| compound | symmetry | case | theory | result |
|---|---|---|---|---|
| (101) CaV2Ga4 surface | I4/mmm | 12.1 Å film | r²SCAN | work function Φ 4.72 eV |
| (100) CoAu2Zn5 surface | I4/mmm | 3.9 Å film | HSE | calculated E_g 0.00 eV |